DFT results

Formula  Space group  Method  Rigidity modulus [GPa]  Young's modulus (Y) [GPa]
Fe3Ti3N  No. 227  r2SCAN meta-GGA  119  291
Cu3O4  No. 14  r²SCAN+U  54  137